Calculated properties

triclinic YFe₂O₄ (space group P1̄) was studied in r²SCAN + spin-orbit coupling, where its magnetocrystalline anisotropy K equals 1.60 MJ/m³ and its anisotropy energy E_ani equals 0.44 meV per magnetic atom.

RbTl2MnCl5 (space group I4/mcm) was studied in r²SCAN + spin-orbit coupling, where its magnetocrystalline anisotropy K equals 0.021 MJ/m³ and its anisotropy energy E_ani equals 0.033 meV per magnetic atom.